Crystal; Symmetry; System; Method; Remark; Result; experiment
Cs₃CoF₆(110) slab; Fm-3m, #225; 6.8 Å film; r²SCAN; "not the ground state; doubtful: the cells may differ in a second way, such as a distortion that only some of them made, so their differences needn't come from the stated change"; calculated VBM–CBM gap 1.3 eV; -
Si2CGe; P3m1; -; rev-vdW-DF2; doubtful: it includes the strain energy of another functional's geometry; formation enthalpy 0.4 eV/atom; -
Ba2ZrTiO6; Fm-3m; neutral Ba vacancy, 40-atom cell; r²SCAN; -; "average outward relaxation of the first-neighbor shell around the defect 0.070 angstrom; maximum change in position of a host atom 0.073 angstrom"; -
Na₄Li₂MnCl₈; I4/mmm, #139; substitutional selenium impurity at the chlorine site (next to 2 Li and 4 Na), 1 in 16; HSE; -; "calculated largest gap near EF 4.674 eV; calculated E_LUMO − E_HOMO 0.000 eV; total spin moment per cell 11 Bohr magnetons; maximum atom-resolved spin moment 4.467 Bohr magnetons"; -
rutile RuO₂; -; under +1% of biaxial strain in the (001) plane; GGA-PBEsol; -; "a-axis lattice constant 4.511 angstrom; unit-cell edge length c 3.071 angstrom"; unstrained RuO2 (tetragonal, P42/mnm): a = 4.51, c = 3.11 Å
NiGa₂O₄; R3m, #160; substitutional iron impurity at the nickel site (4-fold site), 1 in 4; GGA-PBE; -; calculated E_LUMO − E_HOMO 0.000 eV; -
ZrSnS₄; P2/m, #10; two-dimensional (2D) nanosheet, 2 layers; HSE; -; calculated VBM–CBM gap 1.0 eV; -
AlIn5PNAs3Sb; P1; -; PET-MAD-S 1.6 (machine-learned potential); -; "aggregate compressional wave velocity VP 4.387 km/s; transverse sound velocity vt of the polycrystalline aggregate 2.353 km/s; Debye temperature ΘD from the average sound velocity 266.2 K"; -
BaTa₂O₆(100) slab; Pbam, #55; 6.1 Å film; HSE06@PBE; -; IP 6.9 eV; -
Ga10PN5As4; Pm; -; GGA-PBE; -; atomic volume 17 Å^3/atom; -
Cd₃S₂Se(010) slab; Imm2, #44; 12.6 Å film; SCAN; -; IP 6.1 eV; -
ordered Zn₀.₂₅Cd₀.₇₅Te₀.₂₅Se₀.₇₅; R3m, #160; -; LDA; -; "harmonic mean of the directional hole effective masses 0.139 m_0; shear modulus (VRH average) 18.49 GPa; Young's modulus E in the Hill approximation 50.07 GPa; highest Γ-point phonon frequency of the simulation cell 199.2 cm⁻¹; excess enthalpy over a mechanical mixture of P-43m ZnCd₃Te₄ and P-43m ZnCd₃Se₄ 12.53 meV/atom"; -
Sc4AlN5; Immm; (010) surface, 8.9 Å film; LAK; -; calculated VBM–CBM gap 1.0 eV; -
MoReS₂Te₂; Imm2, #44; -; r²SCAN; -; average DOS within approximately ±0.4 eV of the Fermi level 0.386 states/eV per atom; -
ordered Ta₀.₂₅Nb₀.₇₅N; P-6m2, #187; neutral missing niobium atom (site 1 of 2), 32-atom cell, from the pure elements; GGA-PBEsol; -; ΔEf 4.0 eV; -
W₃GeSi₅(100) slab; Fmm2, #42; 6.8 Å film; GGA-PBEsol; -; average DOS within approximately ±0.2 eV of the Fermi level 0.705 states/eV per atom; -
AuCu3O2; R-3m; (0001) surface, 11.6 Å film; WC; -; IP 5.3 eV; -
IrCu(110) slab; P4/mmm, #123; 11.3 Å film; r²SCAN; doubtful: it includes the strain energy of another functional's geometry; surface energy γ 2.3 J/m²; -
Zn2InAlGa2O8; Cm; -; MACE-MPA-0+D3(BJ) (machine-learned potential); -; atomic volume 11 Å^3/atom; -
Ru2PtNi; C2/m; -; PW91; -; "average DOS within approximately ±0.2 eV of the Fermi level 1.493 states/eV per atom; average Fermi velocity 2.963 10⁵ m/s"; -
Ga2Al3AsSb4; R3m; (11-20) surface, 4.3 Å film; PBEsol+D3; -; IP 5.0 eV; -
ordered Ta₀.₅Nb₀.₅Co₂; F-43m, #216; neutral missing tantalum atom, 24-atom cell; GGA-PBE; -; "average DOS within approximately ±0.4 eV of the Fermi level 1.466 states/eV per atom; degree of spin polarisation around EF -10.97 %; maximum atom-resolved spin moment 0.469 Bohr magnetons"; -
Cd₂GaTaP₄; Pmm2, #25; substitutional silicon impurity at the phosphorus site (next to 2 Cd and 2 Ta), 1 in 16; GGA-PBEsol; -; calculated E_LUMO − E_HOMO 0.000 eV; -
3R-MoS2; R3m; sheet, 2 layers; PBE+D3(BJ); doubtful; E_vac − E_CBM 4.2 eV; MoS2 (P63/mmc): electron affinity = 4 eV